Simulation summary

rev-vdW-DF2 predicts that the reaction Hf(cyclo[CCHCHCHCH])Cl3* → HfCl3* + cyclo[CCHCHCHCH]* on Si-terminated HfSi(210) (axes b < c < a) (remark: the saddle has no imaginary mode on a rigid slab) has a breaking Hf-C bond distance at the TS of 3.92 Å, a total net Bader charge of the adsorbed species in the TS geometry of -1.64 e and a ZPVE correction to the forward barrier height of 0.01 eV.